Compound; Symmetry; System; Method; Perpendicular relaxation of the outermost lanthanum atoms away from the slab's central plane [angstrom]; Perpendicular relaxation of the outermost yttrium atoms away from the slab's central plane [angstrom]
(010) LaYCuSi3 surface; #69; top layer half a layer of LaY, then CuSi3; r2SCAN; -0.12; -0.41